DFT results

Crystal & Symmetry & Theory & Maximum directional plasma frequency ω$_{p}$,max [eV] & Plasma frequency spread Δω$_{p}$ (max − min) [eV] \\
\hline
AgGeLi$_{2}$ & R$\bar{3}$m, no. 166 & r2SCAN+rVV10 & 5.27 & 2.79 \\